Computed values

compound	space group	system	functional	remark	result
ZrVS4	P2/m	-	AM05+SOC	-	density of states within about 0.2 eV of the Fermi level 0.596 states/eV per atom; largest spin moment on one atom 1.028 μB; largest orbital moment on one atom, in size 0.029 μB
GaSc₃O	Pmmm	-	WC	-	density of states within about 0.2 eV of the Fermi level 0.538 states/eV per atom
Ni2AuGa	P4/mmm	+2.4% biaxial strain in the (001) plane, other dimensions held	HSE06	-	density of states within about 0.2 eV of the Fermi level 0.177 states/eV per atom; mean Fermi velocity 4.756 10⁵ m/s; energy relative to the unstrained cell 16.40 meV/atom; mean in-plane stress, positive in tension 7.855 GPa
RuIrW₂	I4/mmm	-	HSE12s	-	density of states within about 0.2 eV of the Fermi level 0.553 states/eV per atom; mean Fermi velocity 7.476 10⁵ m/s; shear modulus (Hill average) 184.7 GPa; Young's modulus (Hill average) 474.5 GPa; elastic constant C11 510.4 GPa; elastic constant C12 333.0 GPa
ZnZrMg	P4/nmm	+2.4% biaxial strain in the (001) plane	PBEsol	-	density of states within about 0.2 eV of the Fermi level 0.661 states/eV per atom; mean in-plane stress, positive in tension 1.303 GPa
C54-TiSi₂	-	+0.8% biaxial strain in the (100) plane	optB88-vdW	-	density of states within about 0.2 eV of the Fermi level 0.382 states/eV per atom
Al₂VHf	P4/mmm	-	WC	-	density of states within about 0.2 eV of the Fermi level 0.664 states/eV per atom; mean Fermi velocity 3.644 10⁵ m/s
Al₃Pd₅	Cmmm	on the lattice of Ni5Al3	rMS-RPBEl	-	density of states within about 0.2 eV of the Fermi level 0.268 states/eV per atom
Pd₅TiSi₄	P4/mmm	on the lattice of TiRu5Si4	HSEsol	-	density of states within about 0.2 eV of the Fermi level 0.303 states/eV per atom; spin polarisation near the Fermi level -0.75 %; largest spin moment on one atom 0.738 μB
SnNi₆Ta	P4/mmm	-2% biaxial strain in the (110) plane	PBEsol	-	density of states within about 0.2 eV of the Fermi level 0.555 states/eV per atom; energy relative to the unstrained cell 12.24 meV/atom; mean in-plane stress, positive in tension -8.193 GPa
Hg₂Ca₃P₄	C2/m	on the lattice of Ca3Zn2P4	HSE12s+SOC	-	density of states within about 0.2 eV of the Fermi level 0.033 states/eV per atom
HfTe₂	P6₃mc	+2% biaxial strain in the (0001) plane	optB88-vdW	-	density of states within about 0.2 eV of the Fermi level 0.173 states/eV per atom; energy relative to the unstrained cell 7.112 meV/atom; mean in-plane stress, positive in tension 1.733 GPa
GaMnSi	I4/mmm	+2% biaxial strain in the (001) plane	WC	-	density of states within about 0.2 eV of the Fermi level 0.540 states/eV per atom
ordered TiSiTe₀.₅Se₀.₅	P4mm	on the lattice of Zr2Si2TeSe	sX-LDA	doubtful: a control may not isolate what it is meant to, or may not be quite as described	density of states within about 0.2 eV of the Fermi level 0.197 states/eV per atom
MoNb	Pm-3m	-	LDA	-	density of states within about 0.2 eV of the Fermi level 0.570 states/eV per atom; mean Fermi velocity 8.728 10⁵ m/s
In₂Se	R-3m	on the lattice of In2S	r²SCAN	-	density of states within about 0.2 eV of the Fermi level 0.293 states/eV per atom